Calculations on C at the asymmetric 52.2° grain boundary (3 -4 0)/(2 -11 10) (Σ75) in bcc Mo (lowest arrangement found, 2.69 solute atoms per nm²) with r2SCAN (remark: not checked against measurements) yield a mean E$_{seg}$ per solute from the lowest-energy site in bulk Mo, negative if bound of -2.17 eV.